At the r2SCAN+rVV10 level, a-Si–Ti–O (30.3 at.% Si, 3 at.% Ti and 66.7 at.% O) (remark: a learned potential made the glass) shows an isochoric specific heat capacity from harmonic phonons at 100 K of 0.260 kJ/(kg K), an isochoric specific heat capacity from harmonic phonons at 150 K of 0.408 kJ/(kg K), an isochoric specific heat capacity from harmonic phonons at 200 K of 0.532 kJ/(kg K), an isochoric specific heat capacity from harmonic phonons at 250 K of 0.636 kJ/(kg K), an isochoric specific heat capacity from harmonic phonons at 300 K of 0.724 kJ/(kg K) and an isochoric specific heat capacity from harmonic phonons at 400 K of 0.859 kJ/(kg K).
According to r2SCAN+rVV10, glassy SiO1.687N0.209 (remark: a learned potential made the glass; the cells have voids) has an isochoric specific heat capacity from harmonic phonons at 100 K of 0.244 kJ/(kg K), an isochoric specific heat capacity from harmonic phonons at 150 K of 0.395 kJ/(kg K), an isochoric specific heat capacity from harmonic phonons at 200 K of 0.524 kJ/(kg K), an isochoric specific heat capacity from harmonic phonons at 250 K of 0.634 kJ/(kg K), an isochoric specific heat capacity from harmonic phonons at 300 K of 0.727 kJ/(kg K) and an isochoric specific heat capacity from harmonic phonons at 400 K of 0.870 kJ/(kg K).
According to r2SCAN+rVV10, glassy C42H29Si29 (2.034 g/cm3) (remark: a learned potential made the glass) has an isochoric specific heat capacity from harmonic phonons at 100 K of 0.196 kJ/(kg K), an isochoric specific heat capacity from harmonic phonons at 150 K of 0.376 kJ/(kg K), an isochoric specific heat capacity from harmonic phonons at 200 K of 0.557 kJ/(kg K), an isochoric specific heat capacity from harmonic phonons at 250 K of 0.724 kJ/(kg K), an isochoric specific heat capacity from harmonic phonons at 300 K of 0.870 kJ/(kg K) and an isochoric specific heat capacity from harmonic phonons at 400 K of 1.09 kJ/(kg K).
According to r2SCAN+rVV10, glassy (HfO2)0.699(La2O3)0.205(SrO)0.096 (remark: a learned potential made the glass) has an isochoric specific heat capacity from harmonic phonons at 100 K of 0.138 kJ/(kg K), an isochoric specific heat capacity from harmonic phonons at 150 K of 0.197 kJ/(kg K), an isochoric specific heat capacity from harmonic phonons at 200 K of 0.241 kJ/(kg K), an isochoric specific heat capacity from harmonic phonons at 250 K of 0.272 kJ/(kg K), an isochoric specific heat capacity from harmonic phonons at 300 K of 0.294 kJ/(kg K) and an isochoric specific heat capacity from harmonic phonons at 400 K of 0.322 kJ/(kg K).
At the r2SCAN+rVV10 level, glassy Ge5P15Te45Se35 (at.%) (remark: a learned potential made the glass) shows an isochoric specific heat capacity from harmonic phonons at 100 K of 0.194 kJ/(kg K), an isochoric specific heat capacity from harmonic phonons at 150 K of 0.224 kJ/(kg K), an isochoric specific heat capacity from harmonic phonons at 200 K of 0.239 kJ/(kg K), an isochoric specific heat capacity from harmonic phonons at 250 K of 0.248 kJ/(kg K), an isochoric specific heat capacity from harmonic phonons at 300 K of 0.253 kJ/(kg K) and an isochoric specific heat capacity from harmonic phonons at 400 K of 0.259 kJ/(kg K).
According to r2SCAN+rVV10, glassy Ge7Sb31Se12S50 (at.%) (remark: a learned potential made the glass) has an isochoric specific heat capacity from harmonic phonons at 100 K of 0.226 kJ/(kg K), an isochoric specific heat capacity from harmonic phonons at 150 K of 0.280 kJ/(kg K), an isochoric specific heat capacity from harmonic phonons at 200 K of 0.310 kJ/(kg K), an isochoric specific heat capacity from harmonic phonons at 250 K of 0.327 kJ/(kg K), an isochoric specific heat capacity from harmonic phonons at 300 K of 0.337 kJ/(kg K) and an isochoric specific heat capacity from harmonic phonons at 400 K of 0.349 kJ/(kg K).
According to r2SCAN+rVV10, glassy 32.9BaO·13.3Bi2O3·53.8SiO2 (remark: a learned potential made the glass) has an isochoric specific heat capacity from harmonic phonons at 500 K of 0.433 kJ/(kg K) and an isochoric specific heat capacity from harmonic phonons at 600 K of 0.451 kJ/(kg K).
According to r2SCAN+rVV10, amorphous Zn79Al21 oxide (remark: a learned potential made the glass) has an isochoric specific heat capacity from harmonic phonons at 100 K of 0.242 kJ/(kg K), an isochoric specific heat capacity from harmonic phonons at 150 K of 0.348 kJ/(kg K), an isochoric specific heat capacity from harmonic phonons at 200 K of 0.430 kJ/(kg K), an isochoric specific heat capacity from harmonic phonons at 250 K of 0.492 kJ/(kg K), an isochoric specific heat capacity from harmonic phonons at 300 K of 0.537 kJ/(kg K) and an isochoric specific heat capacity from harmonic phonons at 400 K of 0.595 kJ/(kg K).
According to r2SCAN+rVV10, glassy C66H26Si8 (2.274 g/cm3) (remark: a learned potential made the glass) has an isochoric specific heat capacity from harmonic phonons at 100 K of 0.172 kJ/(kg K), an isochoric specific heat capacity from harmonic phonons at 150 K of 0.336 kJ/(kg K), an isochoric specific heat capacity from harmonic phonons at 200 K of 0.507 kJ/(kg K), an isochoric specific heat capacity from harmonic phonons at 250 K of 0.678 kJ/(kg K), an isochoric specific heat capacity from harmonic phonons at 300 K of 0.841 kJ/(kg K) and an isochoric specific heat capacity from harmonic phonons at 400 K of 1.13 kJ/(kg K).
At the r2SCAN+rVV10 level, glassy C93H7 (2.408 g/cm3) (remark: a learned potential made the glass) shows an isochoric specific heat capacity from harmonic phonons at 100 K of 0.115 kJ/(kg K), an isochoric specific heat capacity from harmonic phonons at 150 K of 0.257 kJ/(kg K), an isochoric specific heat capacity from harmonic phonons at 200 K of 0.423 kJ/(kg K), an isochoric specific heat capacity from harmonic phonons at 250 K of 0.595 kJ/(kg K), an isochoric specific heat capacity from harmonic phonons at 300 K of 0.762 kJ/(kg K) and an isochoric specific heat capacity from harmonic phonons at 400 K of 1.06 kJ/(kg K).
At the r2SCAN+rVV10 level, amorphous Si95Al5 oxynitride with 37% N (remark: a learned potential made the glass) shows an isochoric specific heat capacity from harmonic phonons at 100 K of 0.219 kJ/(kg K), an isochoric specific heat capacity from harmonic phonons at 150 K of 0.371 kJ/(kg K), an isochoric specific heat capacity from harmonic phonons at 200 K of 0.505 kJ/(kg K), an isochoric specific heat capacity from harmonic phonons at 250 K of 0.620 kJ/(kg K), an isochoric specific heat capacity from harmonic phonons at 300 K of 0.718 kJ/(kg K) and an isochoric specific heat capacity from harmonic phonons at 400 K of 0.866 kJ/(kg K).
At the DFT (r2SCAN) level, glassy W56Mo5N39 (at.%) (remark: a learned potential made the glass) shows an isochoric specific heat capacity from harmonic phonons at 100 K of 0.0988 kJ/(kg K), an isochoric specific heat capacity from harmonic phonons at 150 K of 0.129 kJ/(kg K), an isochoric specific heat capacity from harmonic phonons at 200 K of 0.151 kJ/(kg K), an isochoric specific heat capacity from harmonic phonons at 250 K of 0.167 kJ/(kg K), an isochoric specific heat capacity from harmonic phonons at 300 K of 0.179 kJ/(kg K) and an isochoric specific heat capacity from harmonic phonons at 400 K of 0.194 kJ/(kg K).
At the r2SCAN+rVV10 level, glassy Ga17Sb15Te62Se6 (at.%) (remark: a learned potential made the glass) shows an isochoric specific heat capacity from harmonic phonons at 500 K of 0.217 kJ/(kg K) and an isochoric specific heat capacity from harmonic phonons at 600 K of 0.217 kJ/(kg K).
According to r2SCAN+rVV10, glassy Si0.65Al0.35O1.282N0.362 (remark: a learned potential made the glass) has an isochoric specific heat capacity from harmonic phonons at 500 K of 0.982 kJ/(kg K) and an isochoric specific heat capacity from harmonic phonons at 600 K of 1.05 kJ/(kg K).
According to r2SCAN+rVV10, amorphous Si70N19H11 at 2.304 g/cm³ (remark: a learned potential made the glass) has an isochoric specific heat capacity from harmonic phonons at 100 K of 0.269 kJ/(kg K), an isochoric specific heat capacity from harmonic phonons at 150 K of 0.439 kJ/(kg K), an isochoric specific heat capacity from harmonic phonons at 200 K of 0.575 kJ/(kg K), an isochoric specific heat capacity from harmonic phonons at 250 K of 0.679 kJ/(kg K), an isochoric specific heat capacity from harmonic phonons at 300 K of 0.757 kJ/(kg K) and an isochoric specific heat capacity from harmonic phonons at 400 K of 0.862 kJ/(kg K).
At the r2SCAN+rVV10 level, amorphous Ge13Se62Te25 (remark: a learned potential made the glass) shows an isochoric specific heat capacity from harmonic phonons at 100 K of 0.204 kJ/(kg K), an isochoric specific heat capacity from harmonic phonons at 150 K of 0.236 kJ/(kg K), an isochoric specific heat capacity from harmonic phonons at 200 K of 0.251 kJ/(kg K), an isochoric specific heat capacity from harmonic phonons at 250 K of 0.259 kJ/(kg K), an isochoric specific heat capacity from harmonic phonons at 300 K of 0.264 kJ/(kg K) and an isochoric specific heat capacity from harmonic phonons at 400 K of 0.269 kJ/(kg K).